DFT results

HSE06 run on Zn on Si's site near the interface of pseudomorphic Si0.75Ge0.25 on Si(001), 2.0 Å into the Si from interface 1, at a site bonded to 4 Si (remark: one site in one model; this method missed its lab check) finished: E_T,vert(-1→-2) − E_V(Si₀.₇₅Ge₀.₂₅) = 0.54 eV, E_relax after vertical transition (-1 → -2) = 0.13 eV, E_T,vert(-2→-1) − E_V(Si₀.₇₅Ge₀.₂₅) = 0.29 eV, E_relax after vertical transition (-2 → -1) = 0.12 eV, total mass-weighted displacement, -1/-2 = 1.8 amu^½ Å